Simulation summary

DFT-r2SCAN gives YAgTe2 in P-3m1 a formation energy of -1.09 eV atom⁻¹.
MS1 gives Co2Pt4AuPd in P4mm (remark: doubtful: it includes the strain energy of another functional's geometry) a formation energy of -0.10 eV atom⁻¹.
DFT-r2SCAN gives Hg5ZnSe3Te3 in P3m1 a formation energy of -0.27 eV atom⁻¹.
DFT (LDA) gives Ga3B2SbN3As3 in P31m (remark: doubtful: it includes the strain energy of another functional's geometry) a formation energy of -0.05 eV atom⁻¹.
SCAN+rVV10 predicts that Bi2In2Sb2Te9 in C2/m has a formation energy of -0.18 eV atom⁻¹.
OFR2 predicts that LaLiCu2Ni2 in P-3m1 (remark: doubtful: it includes the strain energy of another functional's geometry) has a formation energy of -0.07 eV atom⁻¹.
DFT-PBEsol gives Mg3LaHf2 in P4/mmm a formation energy of 0.13 eV atom⁻¹.
vdW-DF-cx predicts that In4SSe3Te2 in R3m (remark: doubtful: it includes the strain energy of another functional's geometry) has a formation energy of -0.44 eV atom⁻¹.
rev-vdW-DF2 predicts that Ce2GeBr2 in P-3m1 has a formation energy of -1.47 eV atom⁻¹.
r2SCAN+D3(BJ) predicts that Nb2ReTe6 in C2/m has a formation energy of -0.34 eV atom⁻¹.
DFT-HSE06 predicts that SrPtH4 in Immm has a formation energy of -0.62 eV atom⁻¹.
DFT-PBEsol gives Pb3ZrSn2O9 in Cm a formation energy of -1.86 eV atom⁻¹.
DFT-r2SCAN predicts that Ag2MgI4 in Cmmm has a formation energy of -0.81 eV atom⁻¹.
DFT-HSE06 predicts that Mg2Ga2O5 in P6_3/mmc (remark: doubtful: it includes the strain energy of another functional's geometry) has a formation energy of -2.29 eV atom⁻¹.
DFT-HSE06 predicts that NaHf2N3 in P-3m1 has a formation energy of -1.61 eV atom⁻¹.
DFT-r2SCAN predicts that Ag7Cu in R-3m has a formation energy of 0.04 eV atom⁻¹.
DFT-r2SCAN gives LaCuAuSn2 in I-4m2 a formation energy of -0.54 eV atom⁻¹.
PET-OMat-S (machine-learned potential) gives Cu2ZnPbS4 in I-42m a formation energy of -0.37 eV atom⁻¹.
MS-PBEl gives NbCo4Ti5 in P4/mmm (remark: doubtful: it includes the strain energy of another functional's geometry) a formation energy of -0.40 eV atom⁻¹.
DFT-PBEsol predicts that YHf4Co5 in P4/mmm has a formation energy of -0.37 eV atom⁻¹.
DFT-r2SCAN predicts that Sn2SSe in P4/mmm has a formation energy of -0.39 eV atom⁻¹.
rev-vdW-DF2 gives Ga2Si4O11 in P-1 a formation energy of -2.59 eV atom⁻¹.
r2SCAN+rVV10 predicts that TiFe2Cd in P4/mmm (remark: doubtful) has a formation energy of 0.09 eV atom⁻¹.
SevenNet-l3i5 (machine-learned potential) predicts that Al2B3P4As in R3m has a formation energy of -0.26 eV atom⁻¹.
LAK gives WCrS6 in P4/nmm (remark: doubtful: it includes the strain energy of another functional's geometry) a formation energy of 0.05 eV atom⁻¹.
DFT-r2SCAN gives Ru2RhNi2Ga5 in R-3m a formation energy of -0.44 eV atom⁻¹.
DFT (LDA) gives MnPt7Si2 in I4/mmm a formation energy of -0.55 eV atom⁻¹.
PBEsol+D3(BJ) predicts that Cs4Na2SbP in P-6m2 has a formation energy of -0.39 eV atom⁻¹.
AM05 predicts that GeCSi6 in Cmm2 (remark: doubtful: it includes the strain energy of another functional's geometry) has a formation energy of 0.29 eV atom⁻¹.
DFT-r2SCAN gives InGa6P3Sb4 in R3m a formation energy of -0.23 eV atom⁻¹.
DFT (LDA) gives Ta2MoOs in Fm-3m a formation energy of -0.37 eV atom⁻¹.
r2SCAN+SOC predicts that ZrTiVN4 in Cmc2_1 has a formation energy of -1.53 eV atom⁻¹.